DFT results

Ra2LaOsO6 (Fm-3m), +3% biaxial strain in the (001) plane; r²SCAN+rVV10; net moment: 0.3 μB per atom
monoclinic Br1 Cl1 Ga2 Te2 (Cm, No. 8), using the Al2Te2ClBr cell parameters; MS-PBEl; mean electron mass: 0.37 electron masses